Calculated properties

Task: estimate the DFT (PBEsol) result for a (111) superlattice of perovskite SrTiO3 and SrHfO3 (2 and 2 cation planes in turn, stress-free) (remark: not checked against measurements).
Answer: formation energy relative to 0.5 perovskite SrTiO3 + 0.5 perovskite SrHfO3 78.8 meV per formula unit

Q: What does r2SCAN+rVV10 give for Hf-substituted perovskite SrTiO3 (4 Hf on Ti sites per 8 formula units) (1 SQS cell, stress = 0) (remark: not checked against measurements)?
A: The formation energy relative to 0.5 perovskite SrTiO3 + 0.5 perovskite SrHfO3 is 78.5 meV per formula unit.